Simulation summary

Bi<sub>2</sub>Ti<sub>4</sub>N in I4/mmm, no. 139 by r2SCAN meta-GGA → calculated energy gap 0.00 eV
CaLaFeVO6 in Pc by r²SCAN+U → elastic constant C<sub>11</sub> 312 GPa, elastic constant C<sub>12</sub> 129 GPa, elastic constant C<sub>13</sub> 128 GPa, elastic constant C<sub>22</sub> 279 GPa, elastic constant C<sub>23</sub> 115 GPa, elastic constant C<sub>33</sub> 313 GPa
PuCuRbTe<sub>3</sub> in Cmcm, no. 63 by r²SCAN+rVV10 → formation energy per atom -1.00 eV atom⁻¹
C6H10O in P212121 by r²SCAN+rVV10 → rate of change of the band gap with pressure -0.8 meV/GPa, calculated volume deformation potential of the band gap a<sub>V</sub> 0.01 eV, calculated volume deformation potential of the minimum direct band gap -0.07 eV, B 11.2 GPa
SrMn3O6 in Cc by r²SCAN+U → mean net atomic charge of Sr from Bader analysis 1.67 e, mean net atomic charge of Mn from Bader analysis 1.85 e, mean net atomic charge of O from Bader analysis -1.20 e
Y<sub>4</sub>AsTe<sub>3</sub> in Cmmm, no. 65 by r²SCAN+rVV10 → ε<sub>2</sub> at 0.5 eV excluding the intraband (Drude) term 31, ε<sub>2</sub> at 0.75 eV excluding the intraband (Drude) term 18, ε<sub>2</sub> at 1 eV excluding the intraband (Drude) term 21, ε<sub>2</sub> at 1.25 eV excluding the intraband (Drude) term 10, ε<sub>2</sub> at 1.5 eV excluding the intraband (Drude) term 5.8, ε<sub>2</sub> at 2 eV excluding the intraband (Drude) term 3.7
VFeMg<sub>14</sub>O<sub>16</sub> in P4/mmm, no. 123 by r²SCAN+U → mean net atomic charge of Mg from Bader analysis 1.74 e, mean net atomic charge of Fe from Bader analysis 1.39 e, mean net atomic charge of V from Bader analysis 1.45 e, mean net atomic charge of O from Bader analysis -1.70 e
RuCoSrSi<sub>2</sub> in I-4m2, no. 119 by r2SCAN meta-GGA → modulus of the cobalt nuclear quadrupole coupling e²Qq/h 13.2 MHz, highest Co NQR frequency 2.82 MHz, EFG tensor eigenvalue V<sub>zz</sub> for Ru 3.92 ×10²¹ V/m², EFG asymmetry parameter η at the Ru site 0.00, modulus of the ruthenium nuclear quadrupole coupling e²Qq/h 43.6 MHz, highest Ru NQR frequency 13.1 MHz
Hf<sub>4</sub>GeC<sub>2</sub>S in P-6m2, no. 187 by r2SCAN meta-GGA → shortest Hf–C distance 2.28 angstrom, shortest Hf–S distance 2.64 angstrom, shortest Hf–Ge distance 2.86 angstrom
Ba<sub>5</sub>TlI<sub>4</sub> in I4/m, no. 87 by r²SCAN+rVV10 → D(E<sub>F</sub>) 0.33 per eV per atom
ordered CaPt<sub>2</sub>Ge<sub>0.5</sub>Si<sub>1.5</sub> in P-4m2, no. 115 by r2SCAN meta-GGA → density of states at the Fermi energy including spin-orbit interaction 0.40 per eV per atom
Ti<sub>2</sub>TeS<sub>2</sub> in P2<sub>1</sub>/m, no. 11 by r2SCAN meta-GGA → average Bader volume per Ti atom 10.1 Å3, average Bader volume per Te atom 33.0 Å3, average Bader volume per S atom 24.1 Å3